First-principles data

the manganese iron telluride MnFeTe2 (P-3m1) was studied in DFT (PBE), where its volume equals 19.8 Å³ per atom.